Calculated properties

GGA-PBEsol predicts that the ordered TiSi0.5Ge0.5 (100) surface (C2/m, #12) (6.5 Å thick film) has a mean distance to the nearest neighbour of 2.612 Å, a distance between the film's outermost nuclei of 4.482 Å and a shortest distance between two atoms of 2.598 Å.
GGA-PBEsol predicts that a (111)-oriented slab of Ta (t ≈ 13 Å, outermost Ta atoms replaced with Nb) has a mean distance to the nearest neighbour of 2.735 Å, a height between the outermost atoms of 11.76 Å and a distance from a replaced site to the nearest atom of the rest of the film of 2.609 Å.
GGA-PBE predicts that the SrNi2Ge2 (100) surface (I4/mmm, #139) (6.3 Å thick film) has a mean distance to the nearest neighbour of 2.496 Å, a distance between the film's outermost nuclei of 4.588 Å and a shortest distance between two atoms of 2.269 Å.
GGA-PBEsol predicts that the rhombohedral In2O3 (0001) surface (12.1 Å thick film) has a mean distance to the nearest neighbour of 2.091 Å, a distance between the film's outermost nuclei of 9.939 Å and a shortest distance between two atoms of 1.993 Å.
GGA-PBEsol gives the ZrGa2-type TiAl2 (010) surface (18.1 Å thick film) a mean distance to the nearest neighbour of 2.709 Å, a distance between the film's outermost nuclei of 16.29 Å and a shortest distance between two atoms of 2.663 Å.
GGA-PBE predicts that the (110) surface of CsCl-type LaHg (Pm-3m) (11.1 Å film) has a mean distance to the nearest neighbour of 3.307 Å, a distance between the film's outermost nuclei of 8.252 Å and a shortest distance between two atoms of 3.248 Å.
GGA-PBEsol gives the D03 Fe3Ga (110) surface (Fm-3m, #225) (8.0 Å thick film) a mean distance to the nearest neighbour of 2.427 Å, a distance between the film's outermost nuclei of 6.626 Å and a shortest distance between two atoms of 2.383 Å.
GGA-PBE gives the Heusler LuCu2In (110) surface (4.6 Å thick film) a mean distance to the nearest neighbour of 2.765 Å, a distance between the film's outermost nuclei of 2.614 Å and a shortest distance between two atoms of 2.753 Å.
GGA-PBEsol gives the CsCl-type PdIn (110) surface (11.5 Å thick film) a mean distance to the nearest neighbour of 2.757 Å, a distance between the film's outermost nuclei of 9.468 Å and a shortest distance between two atoms of 2.705 Å.
GGA-PBE gives the TaSiC2 (11-20) surface (R3m, #160) (8.0 Å thick film) a mean distance to the nearest neighbour of 1.913 Å, a distance between the film's outermost nuclei of 6.565 Å and a shortest distance between two atoms of 1.814 Å.
GGA-PBE predicts that the (11-20) surface of Mo2N (R-3m) (7.3 Å film) has a mean distance to the nearest neighbour of 2.054 Å, a distance between the film's outermost nuclei of 6.203 Å and a shortest distance between two atoms of 1.949 Å.
GGA-PBE gives the WMoN (110) surface (P2/m, #10) (4.9 Å thick film) a mean distance to the nearest neighbour of 2.003 Å, a distance between the film's outermost nuclei of 3.690 Å and a shortest distance between two atoms of 1.971 Å.
PBE+D3(BJ) predicts that a sheet of Ta3VSe8 (C2/m) (1 layer) has a mean distance to the nearest neighbour of 2.541 Å, a height between the outermost atoms of 3.436 Å, a lattice constant a of 3.427 Å and a lattice constant b of 11.82 Å.
GGA-PBE predicts that an atomically thin sheet of ordered SnPtSe2.5S1.5 has a mean distance to the nearest neighbour of 2.500 Å, a height between the outermost atoms of 3.099 Å, a lattice constant a of 7.475 Å, a lattice constant b of 12.90 Å, a mean distance from S to its 3 nearest neighbours of 2.484 Å and a mean distance from Se to its 3 nearest neighbours of 2.643 Å.
DFT-LDA gives the LiHg3 (0001) surface (P6_3/mmc, #194) (7.1 Å thick film) a mean distance to the nearest neighbour of 3.000 Å, a distance between the film's outermost nuclei of 4.980 Å and a shortest distance between two atoms of 2.933 Å.
PBE+D3(BJ) predicts that an atomically thin sheet of TaMoSe4 (C2/m, #12) (2-layer stack) has a mean distance to the nearest neighbour of 2.553 Å, a height between the outermost atoms of 9.674 Å and a mean spacing of the layers of 6.299 Å.